Tm4N2S3 (C2/m) was studied in r²SCAN, where its electron density of states mass equals 2.1 m_e, its effective density of conduction states at 300 K equals 7.6e+19 per cm³, its distance to the next conduction band equals 1.12 eV, its hole mass equals 0.71 m_e, its hole density of states mass equals 1.0 m_e and its effective density of valence states at 300 K equals 2.7e+19 per cm³.

Rb5H3Cl2 (C2/m) was studied in r²SCAN+rVV10, where its electron density of states mass equals 0.90 m_e, its effective density of conduction states at 300 K equals 2.2e+19 per cm³, its distance to the next conduction band equals 0.56 eV, its hole mass equals 6.1 m_e, its hole density of states mass equals 9.0 m_e and its effective density of valence states at 300 K equals 6.8e+20 per cm³.